First-principles data

crystal & space group & system & method & remark & result \\
\hline
MgZnSSe & P3m1 & biaxial ε$_{∥}$ = +3%, (0001) plane & TASK & - & m$_{h}$* (harmonic average over directions) 0.599 mₑ \\
BaCaHfZrO$_{6}$ & Pmmm & - & PBEsol & doubtful & m$_{h}$* (harmonic average over directions) 1.232 mₑ \\
Y6ScGaN8 & C2/m & +1% uniaxial strain along [001] & PBE & - & m$_{h}$* (harmonic average over directions) 0.414 mₑ; elastic strain energy 0.939 meV atom⁻¹; uniaxial stress (tension positive) 2.279 GPa \\
MgCd$_{3}$Zn$_{4}$O$_{8}$ & Pm & uniaxial strain ε = +1.5% along [001] & PBEsol & doubtful: the gap is so narrow that the bands may be inverted & m$_{h}$* (harmonic average over directions) 0.265 mₑ \\
W$_{4}$S$_{7}$Se & P3m1 & - & GFN1-xTB (tight binding) & - & m$_{h}$* (harmonic average over directions) 0.757 mₑ \\
thenardite (disodium sulfate) & - & - & PBEsol & doubtful & m$_{h}$* (harmonic average over directions) 4.105 mₑ \\
SrCaSn & Pnma & - & PBE & - & m$_{h}$* (harmonic average over directions) 0.351 mₑ \\
Ga$_{5}$AlP$_{5}$As & Cm & at p = 1 GPa & r2SCAN+rVV10 & - & m$_{h}$* (harmonic average over directions) 0.254 mₑ \\
PaOBr3 & C2/m & +3.6% shear strain between [100] and [010] & r2SCAN+D3(BJ) & doubtful & m$_{h}$* (harmonic average over directions) 2.105 mₑ \\
MgZnO$_{2}$ & R$\bar{3}$m & biaxial ε$_{∥}$ = -2%, (0001) plane & PBE & - & m$_{h}$* (harmonic average over directions) 1.138 mₑ; elastic strain energy 9.023 meV atom⁻¹; mean in-plane normal stress in the tension-positive convention -7.220 GPa \\
Cd$_{3}$ZnS$_{3}$Se & P3m1 & - & PBE & - & m$_{h}$* (harmonic average over directions) 0.332 mₑ \\
CsLiZnF4 & P4/mmm & at 6 GPa & r2SCAN & - & m$_{h}$* (harmonic average over directions) 1.439 mₑ \\